Calculated properties

LDA run on Sr2SnSb2 (P4/mbm), v_Sn^0, 30-atom cell, from the pure elements (remark: doubtful: it includes the strain energy of another functional's geometry) finished: formation energy = 0.58 eV
LDA run on In4Ga4P3As5 (Pm), Bi_As (site 3 of 5), 1 in 10 finished: calculated gap between filled and empty levels = 0.082 eV